Computed values

compound & symmetry & system & theory & remark & result \\
\hline
Ni2CuAl3 & #11 & Va_Cu^0, 24-atom cell & TM & - & electronic DOS in a window of about ±0.4 eV centered on the Fermi energy 0.324 states/eV per atom \\
Ta3W3C2N4 & #156 & Va_N^0 (site 1 of 4), 48-atom cell & HSE06 & - & electronic DOS in a window of about ±0.4 eV centered on the Fermi energy 0.176 states/eV per atom \\
1T-NbS2 & #164 & - & r2SCAN+rVV10 & - & electronic DOS in a window of about ±0.4 eV centered on the Fermi energy 0.513 states/eV per atom \\
ordered Cd0.8Zn0.2Se0.2Te0.8 & #160 & (11-20) face, 6.7 Å film & r2SCAN & - & mean distance to the closest neighbouring atom 2.685 Å; extent of the slab's atomic coordinates along the surface normal 5.083 Å; shortest interatomic distance 2.585 Å \\
Rh2O3(II)-type Al2O3 & - & vanadium replacing aluminum, 12.5% V & PBEsol+SOC & - & cell spin magnetic moment 1.999 μ_B; maximum site-projected spin moment 1.814 μ_B; largest magnitude of the atomic orbital moment μL 0.049 μ_B \\
zinc-blende CdS & F-43m & Cr substituting for Cd, 1 in 16 & LDA & - & cell spin magnetic moment 4 μ_B; maximum site-projected spin moment 3.533 μ_B \\
Al2SiSe & #122 & (110) face, 4.0 Å film & MS-PBEl & - & ionization potential 5.32 eV \\
HfCoPt2 & #139 & (100) face, 3.9 Å film & HSE06 & doubtful & magnetic moment per atom 0.39 Bohr magnetons per atom \\
TiIr8 & I4/mmm & (110) surface, 11.5 Å film & r2SCAN & - & mean distance to the closest neighbouring atom 2.658 Å; extent of the slab's atomic coordinates along the surface normal 9.432 Å; shortest interatomic distance 2.615 Å \\
Au4In3Sn3Sb2 & #8 & Sb_Au^0 (next to 5 In and 3 Sb), 36-atom cell & HSE06 & - & electronic DOS in a window of about ±0.4 eV centered on the Fermi energy 0.352 states/eV per atom \\
TiV & #129 & Zr_Ti, 1 in 16 & PET-OMAD-S (machine-learned potential) & - & substitution energy 0.17 eV \\
CrCo4Ga3 & P4/mmm & neutral Co vacancy (8-fold site), 32-atom cell, from the pure elements & PBEsol & - & ΔEf 0.45 eV \\
Ca8Sb5Te & #82 & As_Sb (site 1 of 2), 1 in 10 & r2SCAN & - & substitution energy -0.24 eV \\
Mg3Nb2O8 & #12 & Cl_O (next to 1 Nb), 1 in 16 & HSE06 & doubtful: it includes the strain energy of another functional's geometry & substitution energy 3.39 eV \\
Sb2AsS2 & #12 & 2D form, 3 layers & r2SCAN+D3(BJ) & - & EA 3.75 eV \\
MgLa2MoO6 & R-3 & - & HSE06 & - & maximum site-projected spin moment 1.605 μ_B \\